Calculations on LaRh3In4 (space group Im-3m, #229) with RPA@r2SCAN (remark: doubtful: the cell and its end members may not have kept one structure) yield a RhIn–LaIn mixing energy (Pm-3m endmembers as reference) of 543.1 meV atom⁻¹.